Computed values

| formula | space group | case | method | remark | work function [eV] |
|---|---|---|---|---|---|
| In2Se | No. 194 | (0001)-oriented surface, 16.9 Å film | DFT (LDA) | - | 3.73 |
| UCo | No. 199 | (110)-oriented surface, 4.4 Å film | DFT-r2SCAN | doubtful | 3.23 |
| Sc2ZnGa | No. 225 | (110)-oriented surface, 4.7 Å film | DFT-PBEsol | - | 3.68 |
| PtTe | No. 194 | (10-10)-oriented surface, 11.0 Å film | DFT-r2SCAN | - | 4.76 |
| Au3In5Sn | No. 44 | (100)-oriented surface, 9.2 Å film | DFT-HSE06 | - | 4.28 |
| Ca2LaAg2Ge2 | R-3m | (11-20) surface, 11.4 Å film | DFT-PBEsol | - | 3.32 |
| MgAu5Cu4 | No. 123 | (110)-oriented surface, 9.0 Å film | DFT-PBEsol | - | 4.85 |
| Ir3Zn | No. 139 | (100)-oriented surface, 3.8 Å film | vdW-DF | - | 4.63 |
| CrRh2 | No. 141 | (001)-oriented surface, 5.6 Å film | DFT-PBEsol | - | 4.86 |
| RuIr | No. 164 | (10-10)-oriented surface, 7.0 Å film | DFT-PBEsol | - | 5.26 |
| HfNb2CN2 | No. 107 | (100)-oriented surface, 9.4 Å film | DFT-HSE06 | - | 3.38 |
| InGaAlSb3 | Amm2 | (110) surface, 8.2 Å film | TM | doubtful: the cells may differ in a second way, such as a distortion that only some of them made, so their differences needn't come from the stated change | 4.33 |
| Zr6AlAs2 | - | (10-10)-cut slab, about 13 Å thick (on the ordered crystal's own axes), with Sc for the outermost Zr | DFT-HSE06 | - | 3.05 |
| Mg2Pt4Pd2B | I4/mmm | (101) surface, 18.6 Å film | DFT-HSE06 | - | 4.81 |
| Pd2Au4In3 | - | (001)-cut slab, about 8 Å thick (on the ordered crystal's own axes) | sX-LDA | - | 4.66 |
| Y2IrSi2 | P4/mbm | (100) surface, 12.9 Å film | r2SCAN+SOC | - | 3.34 |
| ScPd2Ga | No. 194 | (10-10)-oriented surface, 3.7 Å film | r2SCAN+SOC | - | 3.90 |
| InAu2Sb | No. 123 | (110)-oriented surface, 8.4 Å film | DFT-PBEsol | doubtful | 4.31 |
| NbMoGe4 | No. 12 | (110)-oriented surface, 9.3 Å film | HSE03 | - | 4.82 |
| LaRhIn2 | No. 63 | (001)-oriented surface, 4.0 Å film | r2SCAN+SOC | - | 3.76 |
| TiPt3 | - | (100)-cut slab, about 8 Å thick | v2-sregTM | - | 4.86 |
| Y5RuCu4 | - | (110)-cut slab, about 7 Å thick, with Ag for the outermost Cu | DFT-HSE06 | - | 3.53 |
| ZrIrCoZn | No. 216 | (110)-oriented surface, 6.5 Å film | DFT-HSE06 | - | 4.18 |
| PdCo3SiGe3 | Cm | (010) surface, 3.6 Å film | DFT-r2SCAN | - | 4.83 |